Computed values

Task: estimate the r2SCAN result for the (100) face of orthorhombic GeIrO4 in Cmmm, #65.
Answer: surface energy σ 1.22 J/m2